RPA@PBEsol predicts that MoSTe (P-6m2) (remark: doubtful: it includes the strain energy of another functional's geometry) has a formation energy of -0.60 eV/atom. PET-OMat-S (machine-learned potential) predicts that La3YAl8 (P3m1) has a formation energy of -0.50 eV/atom. PBEsol gives Ba₃CoN₂O (P4/mmm) a formation energy of -1.08 eV/atom. BLYP predicts that γ-TaNO (remark: doubtful: it includes the strain energy of another functional's geometry) has a formation energy of -2.02 eV/atom.